First-principles data

Task: estimate the r2SCAN result for tetragonal BaCu2Ge2 [I4/mmm, tetragonal].
Answer: volume-normalised absorption cross-section of a small spherical particle in water over 400–700 nm 19 μm²/μm³ and volume-normalised absorption cross-section of a small spherical particle in water over 700–1350 nm 10 μm²/μm³

Task: estimate the r2SCAN result for tetragonal CoNi2PdN [P4/mmm, tetragonal].
Answer: 2p orbital population per N atom (occupied states) 4.3 and centre of gravity of the occupied N 2p states with respect to the Fermi energy -6.61 eV

Task: estimate the r2SCAN result for monoclinic CoAsTe [P21/c, monoclinic].
Answer: Bader volume averaged over Co sites 11.8 Å^3, Bader volume averaged over As sites 19.2 Å^3 and Bader volume averaged over Te sites 24.4 Å^3

Task: estimate the r²SCAN+U shifted to the HSE06 gap result for monoclinic Cs2NiPuO6 [C2/m, monoclinic].
Answer: refractive index n (λ → ∞) 2.08, electronic dielectric constant 4.32, refractive index at 589 nm 2.42, static electronic birefringence 0.459, refractive-index anisotropy at 589 nm 1.001 and E_onset (direct absorption, α = 1/μm) 2.21 eV

Q: What does r²SCAN+rVV10 give for rhombohedral Sb2SeBr [R-3m, rhombohedral]?
A: The CBM effective mass is 0.25 mₑ.

Q: What does r2SCAN give for orthorhombic Ce3Rh2Ge2 [Pbcm, orthorhombic]?
A: The 5d orbital population per Ce atom (occupied states) is 2.1, the centre of gravity of the occupied Ce 5d states with respect to the Fermi energy is -2.37 eV, the 4f orbital population per Ce atom (occupied states) is 1.2, the centre of gravity of the occupied Ce 4f states with respect to the Fermi energy is -0.41 eV, the 4d orbital population per Rh atom (occupied states) is 8.3 and the centre of gravity of the occupied Rh 4d states with respect to the Fermi energy is -2.73 eV.

Q: What does r2SCAN give for Sr7Re4O19 [C2/m]?
A: The theoretical direct gap Eg^dir is 0.31 eV and the theoretical band gap with SOC is 0.17 eV.

Q: What does r²SCAN+rVV10 give for monoclinic Y4CBrCl4 [C2/m, monoclinic]?
A: The shortest Y–C bond length is 2.39 angstrom, the shortest Y–Cl bond length is 2.71 angstrom and the shortest Y–Br bond length is 2.99 angstrom.

Task: estimate the r²SCAN+U result for Ti4O7 [P1].
Answer: B0 187 GPa

Q: What does r2SCAN give for hexagonal Sc3Cu2In3 [P-62m, hexagonal]?
A: The hyperbolic bandwidth is 0.00 eV and the mean interband ε″ (800–2500 nm) is 32.

Task: estimate the r2SCAN result for orthorhombic CaLaPd2 [Amm2, orthorhombic].
Answer: shortest Pd–Pd distance 2.87 angstrom, shortest Ca–Pd bond length 3.06 angstrom and shortest La–Pd bond length 3.06 angstrom

Q: What does r2SCAN give for rhombohedral Sc4MgAgZn2 [R-3m, rhombohedral]?
A: The B0 is 74 GPa.

Q: What does r²SCAN+U give for triclinic BiV5O10 [P1, triclinic]?
A: The valence band edge splitting ΔEv between spin channels is 0.27 eV and the CBM offset between the two spin channels is 0.97 eV.

Task: estimate the r²SCAN+rVV10 result for orthorhombic RbGdZnTe3 [Cmcm, orthorhombic].
Answer: theoretical E_gap 1.77 eV

Q: What does r2SCAN give for orthorhombic Cu2Zn [Cmcm, orthorhombic]?
A: The color coordinate L* is 93, the a* (CIELAB colour) is 0.00, the b* value is 19 and the C*ab is 19.

Q: What does r2SCAN give for zircon-type YAsO4?
A: The EFG tensor eigenvalue Vzz for O is 12.7 ×10²¹ V/m², the asymmetry parameter η of the O EFG tensor is 0.10, the magnitude of CQ(O) is 7.87 MHz and the highest ν_NQR(O) is 2.36 MHz.

Task: estimate the HSE06 result for rhombohedral PtS2 [R-3m, rhombohedral].
Answer: theoretical direct gap Eg^dir 2.01 eV, theoretical band gap with SOC 1.81 eV and theoretical SOC-corrected minimum direct gap 2.06 eV
Experiment gives PtS2 (P-3m1) a band gap of 0.95 eV.

Q: What does r²SCAN+rVV10 give for C9H11AlO2S [P-1]?
A: The ΔHf is -0.30 eV per atom.

Task: estimate the r2SCAN result for monoclinic Ag5Au2 [C2/c, monoclinic].
Answer: Fermi-level density of states 0.27 per eV per atom

Q: What does r2SCAN give for ZrSi2-type HfGe2?
A: The EFG tensor eigenvalue Vzz for Hf is -3.21 ×10²¹ V/m², the asymmetry parameter η of the Hf EFG tensor is 0.48, the magnitude of CQ(Hf) is 262 MHz and the highest ν_NQR(Hf) is 54.8 MHz.

Q: What does r2SCAN give for tetragonal ordered Ta0.5Nb2.5Sn [P-4m2, tetragonal]?
A: The shortest Nb–Nb distance is 2.56 angstrom, the shortest Ta–Nb bond length is 2.69 angstrom and the shortest Nb–Sn bond length is 2.95 angstrom.

Task: estimate the r²SCAN+U result for K3SrNp2O9 [P3m1].
Answer: EFG tensor eigenvalue Vzz for Sr -2.33 ×10²¹ V/m², asymmetry parameter η of the Sr EFG tensor 0.00, magnitude of CQ(Sr) 17.2 MHz and highest ν_NQR(Sr) 2.87 MHz

Q: What does r²SCAN+rVV10 give for Ca2InBiSb [P21/m]?
A: The EFG tensor eigenvalue Vzz for In is -5.63 ×10²¹ V/m², the asymmetry parameter η of the In EFG tensor is 0.86, the magnitude of CQ(In) is 105 MHz, the highest ν_NQR(In) is 16.4 MHz, the EFG tensor eigenvalue Vzz for Bi is -77.7 ×10²¹ V/m² and the asymmetry parameter η of the Bi EFG tensor is 0.51.

Q: What does r2SCAN give for tetragonal CaMgAu5 [I-4m2, tetragonal]?
A: The orbital-resolved DOS at EF for Ca 3d (eV⁻¹ per Ca atom) is 0.34 and the orbital-resolved DOS at EF for Au 5d (eV⁻¹ per Au atom) is 0.078.